DFT results

crystal, space group, theory, result, measured
Ba2Mo3N7, P-421m, r²SCAN, mass density 5.12 g/cm^3; crystal binding energy relative to isolated atoms 5.35 eV/atom; electronic DOS g(E_F) 0.216 per eV per atom, -
KC2O3F3, "Cm, No. 8", r²SCAN, mass density 2.19 g/cm^3; formation energy with respect to competing phases 33 meV/atom; crystal binding energy relative to isolated atoms 4.86 eV/atom, -
Li2Hg2Te3, "I-4m2, No. 119", r2SCAN+rVV10, mass density 6.38 g/cm^3; formation energy with respect to competing phases 66 meV/atom; crystal binding energy relative to isolated atoms 2.28 eV/atom, -
cesium dibromochloride (CsBr2Cl), "Pmc21, No. 26", r2SCAN+rVV10, mass density 3.74 g/cm^3; formation energy with respect to competing phases 34 meV/atom; crystal binding energy relative to isolated atoms 2.46 eV/atom, -
Th3Si(P2O7)4, "P1, No. 1", r²SCAN, mass density 4.09 g/cm^3; crystal binding energy relative to isolated atoms 6.06 eV/atom, -
GaICl4, "C2, No. 5", rev-vdW-DF2, mass density 2.96 g/cm^3; formation energy with respect to competing phases 31 meV/atom, -
caesium lithium tungstate (CsLiWO4), "F-43m, No. 216", r²SCAN, mass density 4.28 g/cm^3; formation energy with respect to competing phases 6 meV/atom; crystal binding energy relative to isolated atoms 5.50 eV/atom, -
Tb2Mg3Si3O12, "Iba2, No. 45", r²SCAN, mass density 5.16 g/cm^3; formation energy with respect to competing phases 9 meV/atom, -
tungstic oxide (WO3), "P63, No. 173", r²SCAN, mass density 8.02 g/cm^3; formation energy with respect to competing phases 63 meV/atom; crystal binding energy relative to isolated atoms 6.35 eV/atom, "WO3 (P21/c): cohesive energy = 2439.8 kJ/mol (atomisation enthalpy at 298 K); WO3 (monoclinic, P21/c): density = 7.2 g/cm³"
Sr2SiS4, "P21, No. 4", r²SCAN, mass density 3.18 g/cm^3; crystal binding energy relative to isolated atoms 4.69 eV/atom, "Sr2SiS4 (monoclinic, P21/m): density = 3.18 g/cm³ (direct density measurement)"
α-BiB3O6, C2, r²SCAN, mass density 4.93 g/cm^3; formation energy with respect to competing phases 12 meV/atom; crystal binding energy relative to isolated atoms 6.09 eV/atom, "density = 5.033 g/cm³ (α, single crystal)"
NaEuCl4, "P-1, No. 2", r2SCAN+rVV10, mass density 3.49 g/cm^3; formation energy with respect to competing phases 30 meV/atom; crystal binding energy relative to isolated atoms 3.75 eV/atom, -
LiPbF3, R3c, r²SCAN, mass density 7.34 g/cm^3; formation energy with respect to competing phases 10 meV/atom; crystal binding energy relative to isolated atoms 4.20 eV/atom, -
AlPBr4Cl4, "P-43m, No. 215", r2SCAN+D4, mass density 2.45 g/cm^3; formation energy with respect to competing phases 44 meV/atom, -
KBa3S3Cl, R3m, vdW-DF-cx, mass density 3.72 g/cm^3; formation energy with respect to competing phases 76 meV/atom, -
La2CuFeO6, I4/m, r2SCAN+U, mass density 6.97 g/cm^3; formation energy with respect to competing phases 6 meV/atom, -
LiSrBr3, "Cmcm, No. 63", r²SCAN, mass density 4.12 g/cm^3; formation energy with respect to competing phases 7 meV/atom; crystal binding energy relative to isolated atoms 3.62 eV/atom, -
α-tantalum oxyphosphate, -, r²SCAN, mass density 5.84 g/cm^3; formation energy with respect to competing phases 20 meV/atom; crystal binding energy relative to isolated atoms 6.44 eV/atom, -
K2SiOTe2, "Cmc21, No. 36", r²SCAN, mass density 3.24 g/cm^3; crystal binding energy relative to isolated atoms 3.74 eV/atom, -
Au2TlSb, "P-6m2, No. 187", r²SCAN, mass density 12.47 g/cm^3; formation energy with respect to competing phases 65 meV/atom; crystal binding energy relative to isolated atoms 2.90 eV/atom; electronic DOS g(E_F) 0.36 per eV per atom, -
Na2TeO4, C2/m, r²SCAN, mass density 4.54 g/cm^3; crystal binding energy relative to isolated atoms 3.74 eV/atom, "Na2TeO4 (orthorhombic, Pbcn): density = 4.28 g/cm³ (measured density)"
LaPdGe, Imm2, r²SCAN, mass density 7.95 g/cm^3; formation energy with respect to competing phases 16 meV/atom; crystal binding energy relative to isolated atoms 4.97 eV/atom; electronic DOS g(E_F) 0.35 per eV per atom, -
Bi2TeI, "R-3m, No. 166", rev-vdW-DF2, mass density 7.41 g/cm^3; formation energy with respect to competing phases 7 meV/atom; electronic DOS g(E_F) 0.02 per eV per atom, -
(C3H7N6)2Cl2·H2O, Cmc21, r2SCAN+D4, mass density 1.64 g/cm^3; formation energy with respect to competing phases 20 meV/atom, -
ZrHg, "P4/mmm, No. 123", r²SCAN, mass density 11.35 g/cm^3; formation energy with respect to competing phases -58 meV/atom; electronic DOS g(E_F) 0.54 per eV per atom, -
TiAs, P63/mmc, rev-vdW-DF2, mass density 5.94 g/cm^3; formation energy with respect to competing phases -119 meV/atom; electronic DOS g(E_F) 0.45 per eV per atom, -
N2S3O, Cc, r2SCAN+D4, mass density 2.10 g/cm^3; formation energy with respect to competing phases 388 meV/atom, -
Li2CuIn, F-43m, r²SCAN, mass density 5.15 g/cm^3; formation energy with respect to competing phases 31 meV/atom; crystal binding energy relative to isolated atoms 2.60 eV/atom; electronic DOS g(E_F) 0.31 per eV per atom, -
La3ScAl2H18, "P-3, No. 147", r²SCAN, mass density 3.74 g/cm^3, -
Sr3Ga2TiO8, "P21, No. 4", r²SCAN, mass density 5.36 g/cm^3; formation energy with respect to competing phases 18 meV/atom; crystal binding energy relative to isolated atoms 5.64 eV/atom, -
PdPt4InSi, "P4/mmm, No. 123", r²SCAN, mass density 15.44 g/cm^3; formation energy with respect to competing phases -26 meV/atom; crystal binding energy relative to isolated atoms 5.48 eV/atom; electronic DOS g(E_F) 0.33 per eV per atom, -
sodium scandium tetrafluoride (NaScF4), "Cc, No. 9", r²SCAN, mass density 3.30 g/cm^3; crystal binding energy relative to isolated atoms 5.28 eV/atom, -